Computed values

HfO$_2$(-111) (monoclinic, clean surface), C atom (bonded to 3 H and C; one of 4 alike) of intact adsorbed Si(OEt)4, surface coverage 0.76 nm⁻² | r2SCAN+rVV10 | r(C-H): 1.09 Å | internuclear distance of the carbon-carbon bond: 1.51 Å | Δz above the uppermost heavy atom of the adsorbate-free surface: 2.4 Å
Pd2Si (space group P-62m), Fe2P-type structure, in tension along [0001], other stresses relaxed | r²SCAN (remark: past the first instability in r2SCAN) | relative change in volume ΔV/V$_0$ under 12.5% tensile strain: 3.7 % | relative change in volume ΔV/V$_0$ under 15% tensile strain: 4.7 % | relative change in volume ΔV/V$_0$ under 17.5% tensile strain: 5.8 % | relative change in volume ΔV/V$_0$ under 20% tensile strain: 7.0 % | relative change in volume ΔV/V$_0$ under 22.5% tensile strain: 8.3 % | relative change in volume ΔV/V$_0$ under 25% tensile strain: 9.6 %
amorphous In$_2$O$_3$, In atom (bonded to 6 O at 2.10 to 2.27 Å), melt-quench model no. 7, without defects | HSE06 on r2SCAN geometries (remark: such values missed their lab check, which had only other elements; a learned potential made the glass) | ¹¹⁵In quadrupole coupling C_Q (eQV_zz/h): -178 MHz
reaction SiH$_3$Cl* → SiH$_2$Cl* + H* on Ni-terminated δ-Ni$_2$Si(100) (axes b < a < c) precovered with 2.9 PF$_3$ per nm², A = 1.05 nm² | harmonic transition-state theory on r2SCAN+rVV10//rev-vdW-DF2 (remark: the same calculation in rev-vdW-DF2 missed its lab check on clean surfaces' barriers) | log10 of the reactive sticking coefficient at 300 °C, neglecting site blocking by the layer: 0.0
magnesium-doped 4H-SiC (P6_3mc) containing 1.3×10²¹ cm⁻³ of substitutional Mg_C (2.78% of that sublattice), periodic array of neutral dopants, site beside 4 Si (quasi-cubic), at the undoped r2SCAN lattice, site symmetry 1 | r²SCAN (remark: not checked against measurements; another form is close in energy, and other methods may prefer it) | mean radius R$_1$ of the first coordination shell of Mg: 2.367 Å | shortest bond length around Mg: 2.123 Å | max. Mg NN distance: 2.801 Å | Mg off-center displacement: 1.14 Å | average first-shell distance around the replaced atom in the undoped lattice: 1.887 Å | mean Δa/a$_0$ (free cell): 0.569 %
InGaZnO$_4$ (space group P2/m, No. 10), tungsten substitutional on gallium, Ga and Zn ordered in rows, charge +2, spin 1/2, about Cs symmetry, nucleus: W with 5 O at 1.84 to 2.11 Å, part of the defect and with the most spin | DD-PBE0 on HSE06 geometries (remark: transition-metal guests' couplings missed their lab check; sensitive to the k-mesh; the orbital term is left out, and may be large; the isotropic part lacks core polarization) | anisotropic ¹⁸³W hyperfine coupling constant b (A∥ = a + 2b): -32.7 MHz
aqueous Si(OSiH$_3$)(OH)$_2$-OSiH$_3$ + H$_3$PO$_4$ + H$_3$O⁺ reaction (Si–O cleavage, SiO$_2$ cluster model), with 3 extra water molecules treated explicitly, 1 mol L⁻¹ preassembled etchant, via an associative pathway | LC-ωPBE-D3(BJ)/SMD//B3LYP-D4 (remark: this method missed its lab check; in ωB97M-V/SMD it lies below a neighboring minimum, so is no barrier from that side) | Gibbs free energy change from the isolated reactants to transition state 3 (silicon–oxygen bond scission) at 25 °C: 72.8 kJ mol⁻¹
non-crystalline In–Ga–Zn oxide with [In]:[Ga]:[Zn] = 5:1:6, O atom (neighbours In at 2.09 Å (which has 5 O), Zn at 2.09 Å (5 O), In at 2.15 Å (6 O), In at 2.20 Å (6 O)), quenched sample no. 7, free of defects, convolved with a 1 eV broadening function, energies calibrated on the observed peak of ZnO | r2SCAN with half a core hole (remark: such values missed their lab check; a learned potential made the glass) | E$_{onset}$ (O K-edge, σ = 0.25 Mb): 531.01 eV | O K-edge XAS centroid (528–548 eV): 538.68 eV | E$_{peak}$ (O K-edge XAS, peak 1 of 4): 532.4 eV | hν at the 2nd of 4 O K-edge absorption maxima: 534.8 eV | hν at O K-edge XAS peak 3 of 4: 537.8 eV | location of the 4th of 4 maxima in the O K-edge absorption cross-section: 540.3 eV
HfO$_2$/SiO$_2$ on (001) Si$_{0.75}$Ge$_{0.25}$ coherently strained to silicon, mean line of the regular Hf atoms inside the amorphous HfO2 in a stack | r2SCAN ΔSCF on HSE06 geometries (remark: one small model of the interface; the alloy is an ordered stand-in) | Hf 4f BE shift with respect to HfF$_4$ vapour (energy zero: Si$_{0.75}$Ge$_{0.25}$ valence band maximum for the solid, vacuum level for the vapour): -7.76 eV
O$_2$(ads) → 2 O(ads) on Rh(211) covered with 2.8 CH$_2$CHCH$_2$ nm⁻², A = 1.07 nm² | r2SCAN+rVV10//rev-vdW-DF2 (remark: the same calculation in rev-vdW-DF2 missed its lab check on clean surfaces' barriers; the layer rearranges into a higher form than its reference, and a lower one may exist; the slab's lower magnetic state isn't used) | transition-state energy relative to the separately adsorbed products: 2.59 eV
In-Ga-O in the amorphous phase (In:Ga at. ratio 1:5), O atom (neighbours Ga at 1.86 Å (which has 4 O), Ga at 2.00 Å (5 O), Ga at 2.05 Å (5 O), In at 2.42 Å (6 O); 2.88 Å from the defect) at interstitial H (charge -1; as H on metal; nearest metals Ga at 1.9 Å, In at 1.9 Å, Ga at 3.0 Å, Ga at 3.2 Å and Ga at 3.5 Å) | HSE06 ΔSCF on r2SCAN geometries (remark: not checked against measurements; a learned potential made the glass; usually not the lowest form at this charge; without the cell's charged background, about 0.2 eV higher per unit of positive charge) | O 1s binding energy relative to the average for oxygen in the defect-free film: 0.54 eV
bare Ag(111) substrate, ordered monolayer of the phosphonic acid C6H7O3P (R-PO(OH)2 → RPO3H* + ½ H2, R = phenyl), 3.47 × 10¹⁴ molecules/cm², 1 per cell | rev-vdW-DF2 | average number of bonds to the surface: 3 per molecule | mean molecule–substrate oxygen–silver bond distance: 2.39 Å
cubic Y2O3 (space group Ia-3), F on O's site next to Si on Y's site, charge -1, C1 symmetry, local vibrational mode: the highest of 2, mainly a stretch of O-Si | PBEsol at r2SCAN's lattice (remark: its lab check passed, but had no case like this) | ω$_{harm}$: 714 cm-1
Ta–O bond cleavage in TaO(OH)$_2$-OTaO(OH)$_2$ (a cluster model of Ta$_2$O$_5$) by HF in aqueous solution, pathway with the entering group first bound to the metal, at 1 M etchant with 3 more explicit waters | B3LYP-D4/C-PCM (remark: this method missed its lab check; the metal has fewer neighbors than in many solids, so may react far more easily than its film; the metal may hold too few waters; ωB97M-V's barriers on metals are below measured ones; forms with a further bridge, which can be much lower, were left out) | Gibbs free energy increase at 25 °C between the two points that define the ωB97M-V barrier: 74.4 kJ mol⁻¹
β-Si$_3$N$_4$(0001) with 6.0 NH$_2$/nm² and 6.0 NH/nm², band of the scissor of NH2 bonded to Si (2 modes per cell) at the reacting site after the step N-H* + Ru(EtCp)(dmpd) → N-Ru(EtCp)* + Hdmpd (dmpd = 2,4-dimethylpentadienyl), simulation cell of 1.5 nm² | GGA-PBEsol (remark: not checked against measurements; the product may have lower forms; rough, from few k-points) | infrared intensity per cell, sum of the two in-plane polarizations: 5.3 km/mol
sinoite (Si$_2$N$_2$O), nickel substitutional on silicon, charge -2, spin 1, about C1 symmetry, nucleus: Si with 1 O at 1.64 Å and 3 N at 1.65 to 1.76 Å, 3.16 Å from the atom with the most spin | HSE (remark: the isotropic part lacks core polarization) | A$_{iso}$(²⁹Si): 2.15 MHz | anisotropic ²⁹Si hyperfine constant b (A∥ = a + 2b): 0.35 MHz